DFT results

amorphous Ga-Zn-O with Ga:Zn = 5:1, O atom (bonded to 2 Ga and 1 Zn; 3.96 Å from the defect) at an O vacancy (charge 0; the missing O was bonded to 2 Ga and 1 Zn; nearest metals Ga at 1.6 Å, Ga at 1.6 Å, Zn at 2.3 Å, Ga at 2.9 Å and Ga at 3.2 Å) / HSE06 on r2SCAN geometries (remark: such values missed their lab check; a learned potential made the glass) / ¹⁷O quadrupolar coupling constant C_Q: 4.86 MHz
amorphous In-Ga-O with In:Ga = 2:1, O atom (bonded to 1 In and 2 Ga at 1.89 to 2.03 Å), defect-free, quenched sample 7 / LAK on r2SCAN geometries (remark: such values missed their lab check; a learned potential made the glass; the sign means little, as η is near 1) / ¹⁷O quadrupolar coupling constant C_Q: 3.96 MHz
amorphous Ga-Zn-O with Ga:Zn = 1:5, O atom (bonded to 4 Zn; 2.89 Å from the defect) at interstitial H (charge -1; as H on metal; nearest metals Zn at 1.6 Å, Ga at 2.6 Å, Zn at 2.7 Å, Zn at 3.0 Å and Ga at 3.0 Å) / LAK on r2SCAN geometries (remark: such values missed their lab check; a learned potential made the glass; usually not the lowest form at this charge; includes a lasting rearrangement of the glass) / ¹⁷O quadrupolar coupling constant C_Q: -1.58 MHz
amorphous In-Ga oxide (In:Ga = 1:2), O atom (of a hydroxyl; neighbours In at 2.14 Å (which has 5 O), In at 2.30 Å (5 O), Ga at 2.34 Å (6 O); H at 0.998 Å; 1.0 Å from the defect) at interstitial H (charge -1; as a hydroxyl; nearest metals In at 2.5 Å, In at 2.5 Å, In at 2.5 Å, Ga at 2.9 Å and Ga at 3.1 Å) / r2SCAN (remark: such values missed their lab check; a learned potential made the glass; metals trap two of the electrons, and in HSE06 such forms are almost never as stable as charge +1; includes a lasting rearrangement of the glass; the sign means little, as η is near 1) / ¹⁷O quadrupolar coupling constant C_Q: 4.18 MHz / asymmetry parameter η of the electric field gradient tensor: 0.77
amorphous Ga-Zn-O with Ga:Zn = 1:2, O atom (bonded to 1 Ga and 3 Zn; 3.28 Å from the defect) at an O vacancy (charge +2; the missing O was bonded to 1 Ga and 3 Zn; nearest metals Ga at 2.1 Å, Zn at 2.3 Å, Zn at 2.4 Å, Zn at 2.5 Å and Zn at 3.2 Å) / r2SCAN (remark: such values missed their lab check; a learned potential made the glass) / ¹⁷O quadrupolar coupling constant C_Q: -3.68 MHz / asymmetry parameter η of the electric field gradient tensor: 0.15
amorphous phase of In-Ga-Zn-O with 3:2:1 cation stoichiometry, O atom (bonded to 1 In, 1 Ga and 1 Zn at 1.86 to 2.11 Å), defect-free, quenched sample 3 / r2SCAN with semicore states (remark: such values missed their lab check; a learned potential made the glass) / ¹⁷O quadrupolar coupling constant C_Q: 6.76 MHz
amorphous In-Ga-O with In:Ga = 3:1, O atom (bonded to 3 In and 1 Ga at 1.89 to 2.36 Å), defect-free, quenched sample 8 / LAK on r2SCAN geometries (remark: such values missed their lab check; a learned potential made the glass) / ¹⁷O quadrupolar coupling constant C_Q: -2.11 MHz
amorphous phase of In-Ga-Zn-O with 1:4:1 cation stoichiometry, O atom (bonded to 3 Ga and 1 Zn; 2.89 Å from the defect) at an O vacancy (charge +2; the missing O was bonded to 1 In, 2 Ga and 1 Zn; nearest metals In at 2.4 Å, Ga at 2.5 Å, Zn at 2.7 Å, Ga at 2.8 Å and Zn at 3.2 Å) / LAK on r2SCAN geometries (remark: such values missed their lab check; a learned potential made the glass; includes a lasting rearrangement of the glass) / ¹⁷O quadrupolar coupling constant C_Q: -3.04 MHz
amorphous In-Zn-O with In:Zn = 2:1, O atom (bonded to 2 In and 2 Zn; to 2 In and 3 Zn without the defect; 3.72 Å from the defect) at interstitial H (charge -1; as a hydroxyl; nearest metals In at 2.4 Å, In at 2.6 Å, Zn at 2.7 Å, Zn at 2.7 Å and In at 2.8 Å) / r2SCAN (remark: such values missed their lab check; a learned potential made the glass; it may ionize in a larger cell; metals trap two of the electrons, and in HSE06 such forms are almost never as stable as charge +1) / ¹⁷O quadrupolar coupling constant C_Q: -1.90 MHz / asymmetry parameter η of the electric field gradient tensor: 0.80
amorphous In-Zn-O with In:Zn = 1:3, O atom (bonded to 1 In and 3 Zn; 2.81 Å from the defect) at an O vacancy with one H 3.2 Å away (charge -1; as H on metal; the missing O was bonded to 4 Zn; the metals nearest to the vacant site are Zn at 1.5 Å, Zn at 1.6 Å, Zn at 2.0 Å, Zn at 2.7 Å and Zn at 3.2 Å) / LAK on r2SCAN geometries (remark: such values missed their lab check; a learned potential made the glass; it may ionize in a larger cell; metals trap two of the electrons, and in HSE06 such forms are almost never as stable as charge +1) / ¹⁷O quadrupolar coupling constant C_Q: -1.92 MHz
amorphous In-Ga-Zn oxide (In:Ga:Zn = 2:1:3), O atom (bonded to 1 In and 2 Zn at 1.85 to 2.06 Å), defect-free, quenched sample 6 / LAK on r2SCAN geometries (remark: such values missed their lab check; a learned potential made the glass) / ¹⁷O quadrupolar coupling constant C_Q: 4.66 MHz
amorphous phase of In-Ga-Zn-O with 2:3:1 cation stoichiometry, O atom (bonded to 1 In and 2 Ga; 3.76 Å from the defect) at interstitial H (charge -1; as a hydroxyl; nearest metals Zn at 2.2 Å, In at 2.4 Å, In at 2.6 Å, In at 2.8 Å and Ga at 3.3 Å) / r2SCAN (remark: such values missed their lab check; a learned potential made the glass; metals trap two of the electrons, and in HSE06 such forms are almost never as stable as charge +1) / ¹⁷O quadrupolar coupling constant C_Q: 5.02 MHz / asymmetry parameter η of the electric field gradient tensor: 0.35
amorphous Ga$_{2}$O$_{3}$ (a-Ga$_{2}$O$_{3}$), O atom (bonded to 2 Ga; to 3 Ga without the defect; 1.91 Å from the defect) at interstitial H (charge +1; as a hydroxyl; nearest metals Ga at 2.4 Å, Ga at 2.5 Å, Ga at 2.5 Å, Ga at 2.6 Å and Ga at 3.0 Å) / r2SCAN (remark: such values missed their lab check; a learned potential made the glass) / ¹⁷O quadrupolar coupling constant C_Q: -3.75 MHz / asymmetry parameter η of the electric field gradient tensor: 0.83
amorphous In-Zn-O with In:Zn = 1:5, O atom (bonded to 1 In and 3 Zn; to 4 Zn without the defect; 1.91 Å from the defect) at interstitial H (charge -1; as a hydroxyl; nearest metals Zn at 2.3 Å, Zn at 2.3 Å, Zn at 2.6 Å, In at 2.6 Å and In at 2.6 Å) / LAK on r2SCAN geometries (remark: such values missed their lab check; a learned potential made the glass; metals trap two of the electrons, and in HSE06 such forms are almost never as stable as charge +1) / ¹⁷O quadrupolar coupling constant C_Q: -2.19 MHz
amorphous In-Zn-O with In:Zn = 1:2, O atom (bonded to 2 In and 2 Zn; 3.50 Å from the defect) at an O vacancy (charge +2; the missing O was bonded to 1 In and 3 Zn; nearest metals Zn at 1.9 Å, Zn at 2.3 Å, In at 2.3 Å, Zn at 2.6 Å and Zn at 2.9 Å) / r2SCAN (remark: such values missed their lab check; a learned potential made the glass) / ¹⁷O quadrupolar coupling constant C_Q: -1.62 MHz / asymmetry parameter η of the electric field gradient tensor: 0.87
amorphous Ga-Zn-O with Ga:Zn = 1:1, O atom (bonded to 1 Ga and 3 Zn; 3.22 Å from the defect) at an O vacancy (charge 0; the missing O was bonded to 1 Ga and 2 Zn; nearest metals Ga at 1.5 Å, Zn at 1.6 Å, Zn at 1.7 Å, Zn at 3.5 Å and Zn at 3.6 Å) / LAK on r2SCAN geometries (remark: such values missed their lab check; a learned potential made the glass) / ¹⁷O quadrupolar coupling constant C_Q: 3.35 MHz
amorphous In-Ga-O with In:Ga = 1:5, O atom (bonded to 1 In and 2 Ga; 3.52 Å from the defect) at an O vacancy holding one H (charge +1; as H on metal; the missing O was bonded to 1 In and 2 Ga; nearest metals Ga at 1.7 Å, In at 2.1 Å, Ga at 2.3 Å, Ga at 3.2 Å and Ga at 3.4 Å) / HSE06 on r2SCAN geometries (remark: such values missed their lab check; a learned potential made the glass) / ¹⁷O quadrupolar coupling constant C_Q: 5.82 MHz
amorphous InGaZnO$_{4}$ (a-InGaZnO$_{4}$), O atom (bonded to 3 Ga; 2.63 Å from the defect) at an O vacancy holding one H (charge -1; as H on metal; the missing O was bonded to 1 In, 2 Ga and 1 Zn; nearest metals Zn at 1.9 Å, Ga at 1.9 Å, In at 2.5 Å, Ga at 2.9 Å and Ga at 3.1 Å) / r2SCAN (remark: such values missed their lab check; a learned potential made the glass; it may ionize in a larger cell; metals trap two of the electrons, and in HSE06 such forms are almost never as stable as charge +1; includes a lasting rearrangement of the glass) / ¹⁷O quadrupolar coupling constant C_Q: 5.55 MHz / asymmetry parameter η of the electric field gradient tensor: 0.48
amorphous In-Zn oxide (In:Zn = 5:1), O atom (bonded to 2 In and 2 Zn; 2.89 Å from the defect) at an O vacancy holding one H (charge +1; as H on metal; the missing O was bonded to 3 In; nearest metals In at 2.0 Å, In at 2.3 Å, In at 2.3 Å, Zn at 3.0 Å and In at 3.4 Å) / HSE06 on r2SCAN geometries (remark: such values missed their lab check; a learned potential made the glass) / ¹⁷O quadrupolar coupling constant C_Q: -2.04 MHz
amorphous In-Ga-Zn oxide (In:Ga:Zn = 4:1:1), O atom (bonded to 2 In, 1 Ga and 1 Zn; 2.40 Å from the defect) at interstitial H (charge +1; as a hydroxyl; nearest metals In at 2.7 Å, Zn at 2.7 Å, Zn at 2.8 Å, In at 2.8 Å and In at 2.9 Å) / LAK on r2SCAN geometries (remark: such values missed their lab check; a learned potential made the glass) / ¹⁷O quadrupolar coupling constant C_Q: -1.84 MHz
amorphous Ga-Zn-O with Ga:Zn = 2:1, O atom (bonded to 3 Ga; 2.78 Å from the defect) at interstitial H (charge -1; as H on metal; nearest metals Zn at 1.7 Å, Ga at 1.7 Å, Ga at 2.8 Å, Ga at 3.0 Å and Ga at 3.4 Å) / r2SCAN (remark: such values missed their lab check; a learned potential made the glass; usually not the lowest form at this charge) / ¹⁷O quadrupolar coupling constant C_Q: 5.98 MHz / asymmetry parameter η of the electric field gradient tensor: 0.20
amorphous phase of In-Ga-Zn-O with 10:1:1 cation stoichiometry, O atom (bonded to 3 In; 2.90 Å from the defect) at an O vacancy with one H 2.7 Å away (charge -1; as H on metal; the missing O was bonded to 3 In; the metals nearest to the vacant site are Ga at 1.6 Å, In at 2.1 Å, In at 2.1 Å, In at 2.2 Å and In at 3.9 Å) / LAK on r2SCAN geometries (remark: such values missed their lab check; a learned potential made the glass; it may ionize in a larger cell; metals trap two of the electrons, and in HSE06 such forms are almost never as stable as charge +1) / ¹⁷O quadrupolar coupling constant C_Q: 3.98 MHz
amorphous phase of In-Ga-Zn-O with 1:3:2 cation stoichiometry, O atom (bonded to 1 Ga and 2 Zn; 2.89 Å from the defect) at interstitial H (charge +1; as a hydroxyl; nearest metals Zn at 2.3 Å, Ga at 2.3 Å, Zn at 2.8 Å, Ga at 2.9 Å and Ga at 3.0 Å) / r2SCAN (remark: such values missed their lab check; a learned potential made the glass; includes a lasting rearrangement of the glass) / ¹⁷O quadrupolar coupling constant C_Q: -2.71 MHz / asymmetry parameter η of the electric field gradient tensor: 0.17